Calculated properties

Compound & Case & Method & Remark & Result \\
\hline
reaction Ru(cyclo[CH$_2$CHCHCHCHCH])* → Ru* + cyclo[CH$_2$CHCHCHCHCH]* on Ru(10$\bar{1}$5) precovered with 11.8 O per nm² & supercell area of 1.35 nm² & rev-vdW-DF2 & this method missed its lab check on clean surfaces' barriers; the layer rearranges into a higher form than its reference, and a lower one may exist; an adsorbed state may be short-lived; the barrier may be too high, as the path starts above the reactants' lowest state; the search may have missed a lower arrangement of the layer; a lower path may have been missed; only an estimate, as no saddle converged & reverse activation barrier from the separately adsorbed products 1.44 eV \\
loss of one O atom from adsorbed N$_2$O to the Ir(111) surface, leaving N$_2$* and O*, at an oxygen precoverage of 9.7 atoms per nm² & supercell area of 1.03 nm² & RPBE//rev-vdW-DF2 & the layer rearranges into a higher form than its reference, and a lower one may exist; the search may have missed a lower arrangement of the layer & reverse activation barrier from the separately adsorbed products 2.06 eV; energy of the transition state relative to the gas-phase reactant 1.49 eV \\
bond scission in SiHCl$_3$* yielding SiHCl$_2$* + Cl* on Si-terminated Mo$_3$Si(110) after adsorption of an additional 8.9 Si atoms nm⁻² & supercell area of 1.35 nm² & RPBE//rev-vdW-DF2 & - & reverse activation barrier from the separately adsorbed products 1.69 eV; energy of the transition state relative to the gas-phase reactant 1.12 eV \\
SiH$_2$I$_2$* dissociating to SiH$_2$I* and I* on δ-Ni$_2$Si(100) (b < a < c), Ni-terminated and precovered with 22.9 Ni/nm² & supercell area of 1.05 nm² & rev-vdW-DF2 & this method missed its lab check on clean surfaces' barriers; an adsorbed state may be short-lived; the saddle is mainly another motion than the bond's breaking; further bonds break past the saddle & reverse activation barrier from the separately adsorbed products 2.58 eV \\
step SiH$_3$Cl* → SiH$_3$* + Cl* on EtCp-precovered NiSi(111) (Ni/Si termination, 1.9 EtCp nm⁻²) & supercell area of 1.54 nm² & r²SCAN+rVV10//rev-vdW-DF2 & the same calculation in rev-vdW-DF2 missed its lab check on clean surfaces' barriers & reverse activation barrier from the separately adsorbed products 1.49 eV; energy of the transition state relative to the gas-phase reactant -0.48 eV \\
the reaction SiH3Cl* → SiH3* + Cl* on Co/Si-terminated CoSi(100) precovered with 1.9 (Cp) per nm² & 1.56 nm² cell & RPBE//rev-vdW-DF2 & the barrier may be too high, as the path starts above the reactants' lowest state & reverse activation barrier from the separately adsorbed products 0.64 eV; energy of the transition state relative to the gas-phase reactant -0.13 eV \\
Si$_3$H$_8$* → SiH$_3$SiHSiH$_3$* + H* over Si-terminated tetragonal MoSi$_2$(112) in the presence of 1.8 C$_6$H$_6$ per nm² & supercell area of 1.65 nm² & RPBE//rev-vdW-DF2 & an adsorbed state may be short-lived & reverse activation barrier from the separately adsorbed products 1.51 eV \\
the reaction CH3OH* → CH2OH* + H* on Mo(321) precovered with 9.0 CO per nm² & 1.11 nm² cell & r²SCAN+rVV10//rev-vdW-DF2 & the same calculation in rev-vdW-DF2 missed its lab check on clean surfaces' barriers; the layer rearranges into a higher form than its reference, and a lower one may exist; the layer has a lower arrangement that the search missed; the search may have missed a lower arrangement of the layer & reverse activation barrier from the separately adsorbed products 1.06 eV \\
the reaction CH3CH2I* → CH2CH2I* + H* on Rh(111) precovered with 1.3 hfac per nm² & 1.57 nm² cell, hfac: hexafluoroacetylacetonate & RPBE//rev-vdW-DF2 & an adsorbed state may be short-lived; further bonds break past the saddle & reverse activation barrier from the separately adsorbed products 0.63 eV \\
reaction SiHCl$_3$* → SiHCl$_2$* + Cl* on Ru/Si-terminated CsCl-type RuSi(110) precovered with 7.2 Cl per nm² & supercell area of 0.97 nm² & optB88-vdW//rev-vdW-DF2 & the same calculation in rev-vdW-DF2 missed its lab check on clean surfaces' barriers; the layer rearranges into a higher form than its reference, and a lower one may exist; an adsorbed state may be short-lived; the surface itself rearranges; DFT didn't follow the whole path & reverse activation barrier from the separately adsorbed products 1.26 eV \\